Calculated properties

We ran r2SCAN on an O atom (bonded to 2 In and 1 Ga; 3.66 Å from the defect) at an O vacancy (charge +2; the missing O was bonded to 2 In, 1 Ga and 1 Zn; nearest metals Ga at 2.0 Å, In at 2.1 Å, Zn at 2.2 Å, In at 2.2 Å and In at 3.4 Å) in amorphous In-Ga-Zn oxide (In:Ga:Zn = 3:2:1) (remark: such values missed their lab check; a learned potential made the glass) and found that its quadrupole coupling C_Q of ¹⁷O is 5.23 MHz and its field-gradient asymmetry η is 0.72.
When the etch step (*O)(*Si)(*SiCl)SiCl + Cl(g) → (*O)(*SiCl)SiCl2 + *Si• (Cl• breaking the Si-Si back bond; O inserted in one of its back bonds) on Si(100)-(2×1):Cl with one Cl on each dimer atom (surface area of 1.18 nm² per cell) is calculated with RPBE//r²SCAN+rVV10 (remark: not checked against measurements; without the halogen atom's spin-orbit coupling), the adsorption energy before reaction (negative if bound) is -0.11 eV and the reaction energy (from the separated reactants to the product) is -1.33 eV.
We ran HSE06 on r²SCAN geometries on Al on Ga's site at the Ga core of the 30° Shockley partial in GaAs (gallium(III) arsenide) (F-43m, No. 216) (Burgers vector 1/6⟨112⟩, line along ⟨110⟩, glide plane (111), core structure: glide set, with its core atoms paired along the line, one defect per 16.0 Å of line) (remark: the same calculation in r2SCAN missed its lab check in Si) and found that its binding energy to the dislocation (positive if they attract, Fermi level 0.42 eV above the valence band) is 0.04 eV and its binding energy to the dislocation (positive if they attract, Fermi level 1.27 eV above the valence band) is 0.04 eV.
When B on Ga's site next to Mn on Ga's site in wurtzite GaN (P63mc) (charge -1, C1 symmetry, local vibrational mode: the 7th highest of 7, in a phonon gap) is calculated with r2SCAN, the angle of the motion from the c axis (for the defect's B) is 62 degrees.
We ran LC-ωPBE-D3(BJ)/SMD//B3LYP-D4 on the aqueous oxidation of the Ge-Ge bond of GeH2(OH)-GeH3 (a cluster model of germanium) by H2O2 with F⁻ (3 further explicit waters, etchant at 1 mol/L, its parts already together, one-step oxidation) (remark: this method missed its lab check; the change with temperature is unreliable; ωB97M-V's barriers for Ge and SiGe are far above those from measured etch rates) and found that its log10 of the Eyring rate per bond in s⁻¹ (80 °C, 1 mol/L of preassociated etchant) is -11.7.
When the gas-phase protolysis HfF4 + PH3 → Hf(PH2)F3 + HF is calculated with PBE0-D3(BJ)//ωB97X-D3(BJ) (remark: the same calculation in ωB97M-V missed its lab check on transition metals' reaction enthalpies), the reaction enthalpy at 298 K is 155.0 kJ/mol.
When an O atom (bonded to 3 Ga; 3.29 Å from the defect) at an O vacancy (charge +2; the missing O was bonded to 2 Ga and 1 Zn; nearest metals Ga at 1.9 Å, Ga at 2.1 Å, Zn at 2.5 Å, Ga at 3.4 Å and Ga at 3.5 Å) in non-crystalline Ga-Zn oxide of metal composition Ga:Zn = 2:1 is calculated with r2SCAN (remark: such values missed their lab check; a learned potential made the glass), the quadrupole coupling C_Q of ¹⁷O is 5.03 MHz and the field-gradient asymmetry η is 0.41.
We ran r²SCAN+rVV10 on the band of the torsion of OH bonded to Hf (one mode per cell) at the reacting site before the step O-H* + O-Hf(OH)3* → (O)2Hf(OH)2* + H2O (earlier: HfCl4 binds at O-H and loses Cl as HCl, then H2O replaces the grafted group's Cl with OH, releasing HCl (three times)) on a-SiO<sub>2</sub> terminated by OH at an areal density of 4.1 nm⁻² (in-plane cell area of 1.5 nm²) (remark: not checked against measurements; one small patch, and a learned potential made the glass; less sure, as it couples to atoms that were held) and found that its infrared intensity (per cell, field normal to the surface) is 0.7 km/mol.
When the reaction YBr3* → Y vacancy + YBr3(g) at a top Y atom (originally bonded to 8 F) on YF<sub>3</sub>(010) (surface area of 1.66 nm² per cell) is calculated with rev-vdW-DF2//r²SCAN+rVV10 (remark: not checked against measurements), the desorption energy of the etch product is 5.34 eV.
We ran HSE06 on the Mg<sub>Si</sub>–Ga<sub>Si</sub> complex in 4H-silicon carbide (P6<sub>3</sub>mc, No. 186) (4H polytype, charge -1, spin 1, on the hexagonal site of Si and the quasi-cubic site of Si, about C1 symmetry, nucleus: C with 2 Si at 1.81 to 1.82 Å, 1 Ga at 1.98 Å and 1 Mg at 2.11 Å, with the most spin) (remark: the ground state is unsure) and found that its principal ¹³C hyperfine value (smallest in size) is -2.47 MHz, its principal ¹³C hyperfine value (middle in size) is -4.06 MHz, its principal ¹³C hyperfine value (largest in size) is 75.7 MHz and its core-polarization part of the isotropic ¹³C hyperfine coupling is -31.2 MHz.
We ran HSE06 on amorphous Ga<sub>2</sub>O<sub>3</sub> containing an Cl_i defect (averaged over sites) (remark: a learned potential made the glass; not checked against measurements; a lower hop is often missed; one hop doesn't show how mobile it is) and found that its lowest single-hop barrier (charge -1, Cl moves to another place) is 1.80 eV.
We ran ωB97X-D3(BJ) on the saddle point for the gas-phase RuOF<sub>4</sub> + SiH<sub>2</sub>Cl<sub>2</sub> → RuO(SiHCl<sub>2</sub>)F<sub>3</sub> + HF silylation reaction (singlet reaction channel) and found that its magnitude of the imaginary frequency is 1211 cm-1, its Ru-H distance (additional bond between the two reactants) is 1.71 Å, its Ru-H Mayer bond order (additional bond between the two reactants) is 0.33 and its total Hirshfeld charge on the first reactant's atoms is -0.27 e.
We ran r2SCAN on a Si<sub>Mo</sub> center in Mo<sub>3</sub>Al intermetallic (Pm-3n, No. 223) (remark: not checked against measurements) and found that its solution energy (against bulk Si and bulk Mo) is 1.08 eV.
We ran G0W0@ωB97X-D3(BJ)//ωB97X-D3(BJ) on gaseous SnH3Br (name: bromotrihydridotin) and found that its binding energy of occupied level 1 (counted from the highest, with levels of like energy grouped) is 10.6 eV.
We ran ωB97M-V/C-PCM//B3LYP-D4 on the aqueous PAA + HF oxidation of the Si–Ge bond of SiH<sub>2</sub>(OH)–GeH<sub>3</sub>, a SiGe cluster model (3 further explicit waters, etchant at 1 mol/L, its parts already together, a second alternative to the lowest path found, multistep oxidation) (remark: this method missed its lab check; ωB97M-V's barriers for Ge and SiGe are far above those from measured etch rates) and found that its Gibbs energy barrier at 25 °C (largest rise from the reactants or any minimum reached first) is 100.8 kJ/mol.
We ran r²SCAN ΔSCF on a Ga atom (neighbours O at 1.83, 1.85, 1.86 and 1.90 Å; nearest metal Zn at 2.72 Å) in amorphous In-Ga-Zn oxide (In:Ga:Zn = 5:1:6) (defect-free, quenched sample 5) (remark: not checked against measurements; a learned potential made the glass) and found that its core-level Ga 2p binding-energy shift (relative to its element's mean in the defect-free film) is 0.41 eV.
We ran LDA on polar orthorhombic (Pca21) ZrO<sub>2</sub> with Ga on 6.25% of the cation sites and compensating vacancies on 1.56% of the O sites ((001) epitaxial film, biaxial strain of +2%, alloy modelled by one Zr<sub>30</sub>Ga<sub>2</sub>O<sub>63</sub> SQS, spatially uniform switching by oxygen transit through the metal planes, via Pbcm) (remark: not checked against measurements) and found that its switching barrier is 133.1 meV per formula unit, its energy of the reversed state relative to the start, with the dopants left in place is 7.9 meV per formula unit and its spontaneous polarization (half the charge switched along c) is 72.1 μC/cm².
We ran r²SCAN ΔSCF on r²SCAN+rVV10 geometries on an O atom (bonded to C and Si; one of 2 alike) of intact adsorbed Si(OEt)4 on clean β-Si<sub>3</sub>N<sub>4</sub>(0001) surface (adsorption density 0.67 nm⁻²) (remark: not checked against measurements; the surface is metastable, as it has a lower form; partly dissociated, with a bond stretched by over 18%) and found that its core-level O 1s binding-energy shift (relative to O bonded to C and Si in gaseous Si(OEt)4) is 0.26 eV, its initial-state part of the O 1s shift (relative to O bonded to C and Si in gaseous Si(OEt)4) is 1.33 eV and its final-state (screening) part of the O 1s shift (relative to O bonded to C and Si in gaseous Si(OEt)4) is -1.07 eV.
When an ordered monolayer of the carboxylic acid C12H24O3 (R-COOH → RCOO* + ½ H2, R = 11-hydroxyundecyl) on clean (100) facet of TiN (surface density 3.74 molecules per nm², 1 in each cell) is calculated with rev-vdW-DF2 (remark: this kind of calculation missed its lab check; such changes were mostly too negative), the change in work function on coating is 0.61 eV.
We ran rev-vdW-DF2 on CH<sub>2</sub>CHCH(CH<sub>2</sub>)O* dissociation to CH<sub>2</sub>CHCHCH<sub>2</sub>* + O* at the (100) surface of iridium (remark: not checked against measurements) and found that its reaction energy (each species adsorbed separately) is -0.58 eV.
We ran PBEsol on randomly placed Hf atoms on Sc sites in Al<sub>3</sub>Sc (scandium trialuminide) (Pm-3m, No. 221) (concentration 12% on the scandium sublattice, 2.9 per 100 sites overall) and found that its typical distance from Hf to the nearest Hf is 5.12 Å, its typical distance from Hf to the nearest Sc is 4.06 Å, its typical distance from Hf to the nearest Al is 2.87 Å, its typical distance from Sc to the nearest Sc is 4.07 Å, its typical distance from Sc to the nearest Al is 2.87 Å and its typical distance from Al to the nearest Al is 2.88 Å.
When MoCl<sub>5</sub> adsorbed on the Mo(321) surface precovered with 7.2 × 10^14 CH<sub>3</sub>/cm² (in-plane cell area 1.11 nm²) is calculated with rev-vdW-DF2 (remark: the layer rearranges into a higher form than its reference, and a lower one may exist; the search may have missed a lower arrangement of the layer), the net Bader charge on the adsorbate is -1.77 e, the work function change on adsorption is 1.04 eV and the highest harmonic wavenumber of the adsorbate is 369 cm-1.
We ran RPBE//rev-vdW-DF2 on the formation of RhH(PF<sub>3</sub>)<sub>3</sub>* and PF<sub>3</sub>* from RhH(PF<sub>3</sub>)<sub>4</sub>* on rhodium (111) precovered with CO at an areal density of 5.7 × 10¹⁴ cm⁻² (in-plane cell area 1.57 nm²) (remark: any barrier to entering the layer is left out) and found that its energy of the transition state relative to the gas-phase reactant is 2.28 eV.
When AlN:S (P6₃mc) with [S] = 6.7×10²⁰ cm⁻³ (1.39% of N sites) (neutral dopants repeated periodically, r2SCAN lattice constants of the undoped host, site symmetry m (C<sub>s</sub>), SOC neglected) is calculated with LAK on r²SCAN geometries (remark: not checked against measurements), the calculated band gap of the undoped host is 5.366 eV.